First-principles data

PBEsol predicts that AsLuOZn (P4/nmm, #129) has an elastic constant C13 of 44.19 GPa, an elastic constant C33 of 126.6 GPa, an elastic constant C44 of 22.01 GPa, a Poisson's ratio (Hill average) of 0.302, a longitudinal speed of sound in a polycrystal of 4.021 km/s and a transverse speed of sound in a polycrystal of 2.141 km/s.

PET-OMat-S (machine-learned potential) predicts that Hg$_{2}$MgSe$_{2}$Te (Imm2, #44) has a lowest optical phonon at the zone centre (negative if imaginary) of 21.85 cm⁻¹.

SCAN gives MoNiPtTi (Pmmm, #47) a formation energy of -0.55 eV/atom.

PBEsol gives Mg$_{2}$S$_{4}$SeTeZn$_{4}$ (P3, #143) a volume of 22.2 Å³/atom.

HSE06 predicts that CaGe (Cmcm, #63) has a volume of 24.9 Å³/atom.

PBEsol gives NbOsP (F$\bar{4}$3m, #216) a volume of 16.6 Å³/atom.

BEEF-vdW gives 3R-MoS2 (R3m) (-1.5% uniaxial strain along [11-20]) a calculated smallest direct gap of 1.708 eV.

r2SCAN gives Mg$_{4}$P$_{2}$RbSb (P4/mmm, #123) (lattice parameters set to RbMg$_{4}$P$_{2}$As values) a mean distance to the nearest neighbour of 2.718 Å and a mean distance from the Sb site to its 8 nearest neighbours of 2.872 Å.

optB88-vdW predicts that Hg$_{7}$STe$_{6}$ (R$\bar{3}$m, #166) (remark: doubtful) has a density of states within about 0.4 eV of the Fermi level of 0.454 states/eV per atom.

optB88-vdW gives RbKAu2C4 (P-4m2) (remark: doubtful) a hole mass (harmonic mean over directions) of 0.736 m_e.

PET-MAD-S 1.6 (machine-learned potential) gives AgK$_{2}$O$_{4}$P (I$\bar{4}$2m, #121) (remark: doubtful: the cell is unstable against strain in DFT) an elastic constant C11 of 67.36 GPa, an elastic constant C12 of 48.48 GPa, an elastic constant C13 of 41.18 GPa, an elastic constant C33 of 110.2 GPa and an elastic constant C44 of -16.76 GPa.

HSE06 predicts that AlBaMg (I4/mmm, #139) (uniaxial strain ∥ [110]: +2%) (remark: without LO-TO splitting) has a highest zone-center phonon of 282 cm-1.

MACE-MPA-0 (machine-learned potential) gives AsGaO$_{3}$ (R3m, #160) (remark: without LO-TO splitting) a highest zone-center phonon of 713 cm-1.

r2SCAN predicts that Nb$_{2}$Ru$_{3}$Ti (P4/mmm, #123) has a volume of 15.3 Å³/atom.

HSE06 predicts that Ga$_{2}$InSn (Fm$\bar{3}$m, #225) has a mean Fermi velocity of 8.008 10⁵ m/s.

SCAN gives BiHfNi (F$\bar{4}$3m, #216) (+3% biaxial strain parallel to (110)) a density of states within about 0.2 eV of the Fermi level of 0.593 states/eV per atom and a mean Fermi velocity of 4.681 10⁵ m/s.

HSE06+D3(BJ) gives PtSe$_{3}$TaTe (Cm, #8) (-1.2% biaxial strain parallel to (100)) a volume of 21.4 Å³/atom.

r2SCAN+D3(BJ) gives Hf$_{2}$PtV$_{3}$ (R$\bar{3}$m, #166) a calculated band gap of 0.00 eV.

HSE06 gives Cu$_{2}$SnTe$_{3}$ (Imm2, #44) (-1.6% biaxial strain parallel to (001)) (remark: doubtful) a calculated smallest direct gap of 0.325 eV.

r2SCAN predicts that Cl$_{4}$HgPbTl$_{2}$ (C2/m, #12) has a lowest optical phonon at the zone centre (negative if imaginary) of 19.03 cm⁻¹, a mean electronic relative permittivity of 4.661 and a long-wavelength refractive index (mean over directions) of 2.159.

PBEsol predicts that GaN$_{5}$Y$_{4}$ (Immm, #71) has a lowest optical phonon at the zone centre (negative if imaginary) of -226.5 cm⁻¹.

HSE06 predicts that CoGeMn$_{2}$ (F$\bar{4}$3m, #216) (remark: doubtful: the run may have ended in a false, metastable or unconverged electronic or spin state) has a volume of 13.4 Å³/atom.

MS1 gives CaIrRuSi$_{2}$ (I$\bar{4}$m2, #119) a volume of 16.7 Å³/atom.

HSE06 gives CaLa$_{2}$Ru (P4/mmm, #123) a lowest optical phonon at the zone centre (negative if imaginary) of 51.02 cm⁻¹.

N12 predicts that BaPb2F6 (Immm) (remark: doubtful) has a hole mass (harmonic mean over directions) of 3.229 m_e.

PET-MAD-S 1.6 (machine-learned potential) predicts that LaLuP$_{2}$ (P4/mmm, #123) has a lowest optical phonon at the zone centre (negative if imaginary) of 85.04 cm⁻¹.

PBEsol gives GeN$_{8}$Si$_{3}$Zn$_{4}$ (P1, #1) a lowest optical phonon at the zone centre (negative if imaginary) of 136.7 cm⁻¹, a mean electronic relative permittivity of 5.371 and a long-wavelength refractive index (mean over directions) of 2.318.

PBEsol gives rock-salt NY (Fm$\bar{3}$m, #225) (uniaxial strain ∥ [001]: +3%) an energy relative to the unstrained cell of 11.04 meV/atom and a uniaxial stress, positive in tension of 7.975 GPa.

BEEF-vdW gives Ag$_{2}$La$_{2}$SiSn (P3m1, #156) a formation energy of -0.55 eV/atom.

PBEsol on HSE06 bands + SOC gives Ga$_{2}$InP$_{3}$ (P3m1, #156) (+1.6% biaxial strain parallel to (0001)) an electron mobility at 300 K (mean over directions) of 1850 cm²/(V s), an electron mobility at 300 K (in the strained plane, on average) of 2083 cm²/(V s), an electron mobility at 300 K (normal to the strained plane) of 1385 cm²/(V s), a hole mobility at 300 K (mean over directions) of 160.8 cm²/(V s), a hole mobility at 300 K (in the strained plane, on average) of 196.3 cm²/(V s) and a hole mobility at 300 K (normal to the strained plane) of 89.87 cm²/(V s).

MACE-MPA-0 (machine-learned potential) predicts that Ba$_{3}$Na$_{3}$P$_{2}$Sb (P$\bar{6}$2m, #189) has a formation energy of -0.78 eV/atom.

PBEsol predicts that BCoPtY$_{2}$ (P4/mmm, #123) (+3% biaxial strain parallel to (110)) (remark: without LO-TO splitting) has a highest zone-center phonon of 662 cm-1.